Calculated properties

## ordered W0.5Mo0.5Te2, ultrathin sheet
DFT (r2SCAN) results
EA: 3.7 eV

## GaSbSTe2, ultrathin sheet
DFT (PBE) results
remark: doubtful
EA: 5.7 eV

## tin monosulfide (SnS), ultrathin sheet
DFT-LDA results
EA: 3.4 eV

## aluminum chloride (AlCl3), ultrathin sheet
DFT (PBEsol) results
EA: 2.3 eV